Compound & Space group & System & Functional & IP [eV] \\
\hline
Ge1 Si2 Sn1 & Fmm2, No. 42 & (010) slab, 14.5-Å-thick slab passivated with hydrogen & HISS & 4.74 \\